orthorhombic Sr2CuAg in Amm2, No. 38 by r²SCAN → electric field gradient V_zz at Cu 2.69 ×10²¹ V/m², EFG asymmetry parameter η at the Cu site 0.95, modulus of the copper nuclear quadrupole coupling e²Qq/h 14.3 MHz, frequency of the uppermost Cu NQR line 8.15 MHz, electric field gradient V_zz at Ag 6.01 ×10²¹ V/m², EFG asymmetry parameter η at the Ag site 0.83
Tl2US2Br4 in C2/m by r²SCAN+rVV10 → d_NN(U–S) 2.36 Å, d_NN(U–Br) 2.74 Å, d_NN(Tl–S) 3.13 Å
CsPbInBr4 in I4mm by r²SCAN+rVV10 → average QTAIM atomic volume of Cs 41.3 Å³, average QTAIM atomic volume of Pb 23.9 Å³, average QTAIM atomic volume of In 38.8 Å³, average QTAIM atomic volume of Br 43.3 Å³
triclinic C9H9NO3 in P-1, No. 2 by HSE → theoretical smallest direct gap 2.53 eV, theoretical E_g (with SOC) 2.50 eV